First-principles data

crystal, space group, case, method, remark, result
MgZnTe2, "I-42d, no. 122", Zn on the Te site (Zn_Te), DFT-HSE06, -, (2+/+) thermodynamic transition level above the valence band edge 1.16 eV; (2+/+) thermodynamic transition level below the conduction band edge 1.63 eV; (+/0) thermodynamic transition level above the valence band edge 1.27 eV; (+/0) thermodynamic transition level below the conduction band edge 1.52 eV; (0/-) thermodynamic transition level above the valence band edge 2.11 eV; (0/-) thermodynamic transition level below the conduction band edge 0.68 eV
BaGa2Ge2O8, "P21/c, no. 14", O interstitial (O_i), r2SCAN with HSE06 band edges, -, no. of unpaired electrons for defect charge +2 0.00; no. of unpaired electrons for defect charge +1 1; no. of unpaired electrons for defect charge 0 0.00; no. of unpaired electrons for defect charge -1 1; no. of unpaired electrons for defect charge -2 0.00
(010) BaZnGeSe4 surface, "Ama2, no. 40", "outermost layer Se, subsurface GeSe2 (out of ZnGeSe2), Zn (out of ZnGeSe2), Se and 2 Ba, from the bulk band edges", DFT-HSE06, -, EA 5.44 eV
Sc3Te, Cmcm, -, DFT-r2SCAN, -, d_NN(Sc–Te) 2.91 Å
La3In5, Cmcm, "(001) surface, ending in In over 2 La", DFT-r2SCAN, -, workfunction 3.48 eV
MgCdTe2, "P-4m2, no. 115", Te on the Cd site (Te_Cd), r2SCAN+rVV10 with HSE06 band edges, further charges may be stable, free-to-bound emission linewidth at 300 K (hole capture in charge state -2) 0.34 eV
HgCd2Te2Se, "Cmc21, no. 36", Cr atom occupying a Cd lattice site (Cr_Cd), r2SCAN+rVV10 with HSE06 band edges, -, "zero-phonon line for electron capture in charge state +1 0.61 eV; structural relaxation energy after a defect of charge +1 captures an electron 0.18 eV; mean energy of the phonons coupled to electron capture by a center of charge +1 17 meV; S (Huang–Rhys, lower bound) for e⁻ capture at q = +1 10.5; classical barrier for nonradiative electron capture in the +1 charge state 0.26 eV; peak photon energy emitted if electron capture by the +1 charge state is radiative 0.43 eV"
Cu2CdGeSeS3, Cm, interstitial H, r2SCAN with HSE06 band edges, -, (+/-) thermodynamic transition level above the valence band edge 1.15 eV; (+/-) thermodynamic transition level below the conduction band edge 0.26 eV